First-principles data

Formula & System & Theory & Remark & ¹⁷O NMR quadrupolar coupling parameter C_Q [MHz] \\
\hline
non-crystalline InGaZnO$_{4}$ formed by cooling at 3 kelvin per picosecond & O atom (bonded to 2 Ga and 1 Zn at 1.83 to 1.97 Å), defect-free, quenched sample 3 & LAK on r2SCAN geometries & such values missed their lab check; a learned potential made the glass & 5.51 \\